With DFT (PBE), we obtain for Sn_Al in Sc₂LaAlO₆ (space group #146) (1 in 4) a net spin moment of the cell of 1 μB and a largest spin moment on one atom of 0.332 μB.
With DFT (PBEsol), we obtain for N_O in cubic BaZrO₃ (space group #221) (4.17% N) a net spin moment of the cell of 1 μB.
With DFT (PBE), we obtain for neutral Va_Sb in LaPtSb (space group #216) (24-atom cell) (remark: doubtful: the moment doesn't fit the electron count, so bands are partly filled on this k-mesh) a net spin moment of the cell of 0.554 μB and a largest spin moment on one atom of 0.034 μB.
Calculations on Si6CN7 (space group Pm) (middle pair) with DFT (LDA) (remark: doubtful: the moment doesn't fit the electron count, so bands are partly filled on this k-mesh) yield a net spin moment of the cell of 1.212 μB and a largest spin moment on one atom of 0.303 μB.
Calculations on C_N (site 2 of 8) in TiGe₃Si₂N₈ (space group #6) (1 in 24) with DFT (r2SCAN) yield a net spin moment of the cell of 1 μB and a largest spin moment on one atom of 0.375 μB.
Calculations on neutral Va_Mg (site 2 of 3) in ordered Mg₀.₅Zn₀.₅O (space group #156) (36-atom cell) with DFT (PBEsol) (remark: doubtful: the moment doesn't fit the electron count, so bands are partly filled on this k-mesh) yield a net spin moment of the cell of 1.742 μB and a largest spin moment on one atom of 0.353 μB.
Calculations on neutral Va_N in Ga₄P₃N (space group #38) (32-atom cell) with DFT (PBEsol) (remark: doubtful) yield a net spin moment of the cell of 0.205 μB and a largest spin moment on one atom of 0.018 μB.
Calculations on a vanadium atom occupying a silicon lattice site (site 2 of 2) in HfZrSi₂O₈ (space group #8) (25% V) with vdW-DF-C09 yield a net spin moment of the cell of 1 μB and a largest spin moment on one atom of 0.920 μB.
Calculations on As substituting for C (next to 1 Si and 3 Ti) in TiSiC2 (space group P63mc) (1 in 16) with DFT (PBE) (remark: doubtful: the moment doesn't fit the electron count, so bands are partly filled on this k-mesh) yield a net spin moment of the cell of 0.873 μB and a largest spin moment on one atom of 0.133 μB.
With DFT (PBEsol), we obtain for neutral Va_K (next to 4 Br and 2 I) in CsK₂RbI₂Br₂ (space group #119) (32-atom cell) (remark: doubtful: the moment doesn't fit the electron count, so bands are partly filled on this k-mesh) a net spin moment of the cell of 0.836 μB and a largest spin moment on one atom of 0.129 μB.
With PBEsol+D3, we obtain for neutral Va_Cs in hexagonal CsMgCl₃ (30-atom cell) (remark: doubtful: the moment doesn't fit the electron count, so bands are partly filled on this k-mesh) a net spin moment of the cell of 0.739 μB and a largest spin moment on one atom of 0.060 μB.
With hybrid DFT (HSE06), we obtain for neutral As_Al (site 2 of 2) in Al₂BAs₃ (space group #156) (24-atom cell) (remark: doubtful) a net spin moment of the cell of 0.500 μB and a largest spin moment on one atom of 0.054 μB.
Calculations on neutral Nᵢ in Ge₃N₄ (space group #220) (28-atom cell) with SCAN yield a net spin moment of the cell of 1 μB and a largest spin moment on one atom of 0.370 μB.
Calculations on Br_O (site 1 of 4) in Y₂TaNbO₈ (space group #5) (1 in 16) with DFT (PBEsol) yield a net spin moment of the cell of 1 μB and a largest spin moment on one atom of 0.270 μB.
Calculations on Sb_S (site 4 of 4) in ordered W₀.₅Mo₀.₅S₂ (space group #160) (1 in 16) with r2SCAN0 (remark: doubtful) yield a net spin moment of the cell of 0.500 μB and a largest spin moment on one atom of 0.094 μB.
With DFT (r2SCAN), we obtain for Sn_As (site 1 of 4) in ordered AlAs₀.₈₇₅Sb₀.₁₂₅ (space group #5) (3.57% Sn) a net spin moment of the cell of 1 μB and a largest spin moment on one atom of 0.109 μB.
With DFT (PBEsol), we obtain for C substituting for N (6-fold site) in LaTaN2O (space group Fmmm) (1 in 12) (remark: doubtful) a net spin moment of the cell of 0.242 μB and a largest spin moment on one atom of 0.065 μB.
With DFT (LDA), we obtain for a neutral P-on-Ga antisite in In3GaP3As (space group R3m) (32-atom cell) a net spin moment of the cell of 0.000 μB and a largest spin moment on one atom of 0.000 μB.
Calculations on neutral Cuᵢ in Cs₂SiF₆ (space group #225) (36-atom cell) with WC yield a net spin moment of the cell of 1 μB and a largest spin moment on one atom of 0.259 μB.
Calculations on Bi substituting for Zr in HfZrO4 (space group P-4m2) (1 in 4) with DFT (PBE) yield a net spin moment of the cell of 0.999 μB and a largest spin moment on one atom of 0.167 μB.
With DFT (r2SCAN), we obtain for neutral Va_Cd (next to 4 Se) in BeCd₃S₂Se₂ (space group #156) (32-atom cell) (remark: doubtful: the moment doesn't fit the electron count, so bands are partly filled on this k-mesh) a net spin moment of the cell of 1.557 μB and a largest spin moment on one atom of 0.426 μB.
Calculations on Ti_Nb (site 2 of 2) in LaYNb₂O₈ (space group #5) (1 in 4) with vdW-DF-cx (remark: doubtful) yield a net spin moment of the cell of 0.001 μB and a largest spin moment on one atom of 0.001 μB.
With mBJ, we obtain for Pb_Al in Sc₂GaAlO₆ (space group #146) (1 in 4) a net spin moment of the cell of 1 μB and a largest spin moment on one atom of 0.289 μB.
With DFT (PBEsol), we obtain for neutral Nᵢ in ordered Al₀.₇₅Ga₀.₂₅N (space group #221) (32-atom cell) a net spin moment of the cell of 1 μB and a largest spin moment on one atom of 0.216 μB.
Calculations on neutral Va_Ge (site 2 of 2) in ordered Ge₀.₇₅Si₀.₂₅O₂ (space group #5) (24-atom cell) with PBE+D3 yield a net spin moment of the cell of 3.999 μB and a largest spin moment on one atom of 0.798 μB.
Calculations on neutral Va_N in BN (space group #216) (32-atom cell) with r2SCAN+rVV10 yield a net spin moment of the cell of 1 μB and a largest spin moment on one atom of 0.070 μB.
Calculations on Sb_Te in MoSeTe (space group #187) (1 in 8) with rVV10 (remark: doubtful: the moment doesn't fit the electron count, so bands are partly filled on this k-mesh) yield a net spin moment of the cell of 0.750 μB and a largest spin moment on one atom of 0.095 μB.
With DFT (PBE), we obtain for neutral Va_Ga (site 4 of 5) in InGa₅As₆ (space group #1) (24-atom cell) (remark: doubtful) a net spin moment of the cell of 0.386 μB and a largest spin moment on one atom of 0.051 μB.
Calculations on As_S (next to 2 Si) in ordered Sn₀.₅Si₀.₅S₂ (space group #115) (1 in 16) with DFT (LDA) (remark: doubtful) yield a net spin moment of the cell of 0.333 μB and a largest spin moment on one atom of 0.090 μB.
Calculations on neutral Alᵢ in wurtzite AlN (space group #186) (36-atom cell) with r2SCAN+D3(BJ) (remark: doubtful) yield a net spin moment of the cell of 1 μB.
Calculations on C_N (3-fold site) in Al₂InN₃ (space group #36) (1 in 18) with DFT (PBE) yield a net spin moment of the cell of 1 μB and a largest spin moment on one atom of 0.315 μB.
With MS2, we obtain for C substituting for N (site 3 of 8) in YAl3N4 (space group Cm) (6.25% C) a net spin moment of the cell of 1 μB and a largest spin moment on one atom of 0.341 μB.